DFT results

When YPtGe (Pnma, No. 62) is calculated with r2SCAN meta-GGA, the density ρ is 10.19 g cm⁻³, the ΔE vs. competing phases is -82 meV/atom, the atomisation energy per atom is 5.79 eV atom⁻¹ and the density of states at the Fermi level is 0.39 per eV per atom.

When Zr2CoSi2 (C2/m) is calculated with r2SCAN meta-GGA, the density ρ is 6.18 g cm⁻³, the ΔE vs. competing phases is -7 meV/atom, the atomisation energy per atom is 5.98 eV atom⁻¹ and the density of states at the Fermi level is 0.37 per eV per atom.

We ran r2SCAN meta-GGA on La₂CoSb₄ (P-4m2, No. 115) and found that its density ρ is 6.96 g cm⁻³, its ΔE vs. competing phases is 79 meV/atom, its atomisation energy per atom is 4.10 eV atom⁻¹ and its density of states at the Fermi level is 0.45 per eV per atom.

We ran r2SCAN meta-GGA on Sc₄Ir₇Si₆ (Im-3m, No. 229) and found that its density ρ is 10.89 g cm⁻³, its ΔE vs. competing phases is -29 meV/atom, its atomisation energy per atom is 6.66 eV atom⁻¹ and its density of states at the Fermi level is 0.37 per eV per atom.

We ran r2SCAN+rVV10 on Mg5Te4S (I-4m2) and found that its density ρ is 3.58 g cm⁻³, its ΔE vs. competing phases is 38 meV/atom and its atomisation energy per atom is 3.33 eV atom⁻¹.

When CaAuIn₂ (Cmcm, No. 63) is calculated with r2SCAN meta-GGA, the density ρ is 8.20 g cm⁻³, the ΔE vs. competing phases is -20 meV/atom, the atomisation energy per atom is 3.21 eV atom⁻¹ and the density of states at the Fermi level is 0.27 per eV per atom.

When 3R-InSe is calculated with r2SCAN+rVV10, the density ρ is 5.47 g cm⁻³, the ΔE vs. competing phases is -42 meV/atom and the atomisation energy per atom is 3.33 eV atom⁻¹. In the lab, InSe (R3m) shows a density of 5.53 g/cm³ (rhombohedral).

When FeF3 (Fd-3m) is calculated with r2SCAN+U, the density ρ is 2.69 g cm⁻³ and the ΔE vs. competing phases is 31 meV/atom. In the lab, FeF3 (R-3c) shows a density of 3.52 g/cm³ (293 K).

When Ba3Cd2P4 (C2/m) is calculated with r2SCAN+rVV10, the density ρ is 5.12 g cm⁻³, the ΔE vs. competing phases is -5 meV/atom and the atomisation energy per atom is 3.61 eV atom⁻¹.

We ran r2SCAN+rVV10 on Hg₄ZnSe₅ (R3m, No. 160) and found that its density ρ is 7.58 g cm⁻³, its ΔE vs. competing phases is 39 meV/atom and its atomisation energy per atom is 2.13 eV atom⁻¹.

We ran r2SCAN+rVV10 on WTeSe (P-3m1, No. 164) and found that its density ρ is 9.17 g cm⁻³, its ΔE vs. competing phases is 59 meV/atom and its atomisation energy per atom is 4.84 eV atom⁻¹.

We ran r2SCAN+rVV10 on LaCuTeS (P2₁/c, No. 14) and found that its density ρ is 6.44 g cm⁻³, its ΔE vs. competing phases is -27 meV/atom and its atomisation energy per atom is 5.00 eV atom⁻¹.